{"formula": "tetragonal OsGa₃", "sg": "P4₂/mnm, no. 136", "case": "at 9 GPa", "xc": "r²SCAN", "relative volume change [%]": -5.680}
{"formula": "PbSnSSe", "sg": "R3m", "case": "-2% biaxial strain in the (0001) plane", "xc": "HSE", "calculated bandgap [eV]": 0.00}
{"formula": "monoclinic Sc₄PAsBi₂", "sg": "P2/m, no. 10", "case": "at 1.5 GPa", "xc": "GGA-PBEsol", "lowest optical phonon frequency at Γ (imaginary shown as negative) [cm^-1]": 65.00}
{"formula": "rhombohedral InGa₅AlAs₇", "sg": "R3m, no. 160", "xc": "GGA-PBEsol", "remark": "without LO-TO splitting", "highest phonon wavenumber at q = 0 (without LO–TO splitting) [cm^-1]": 364}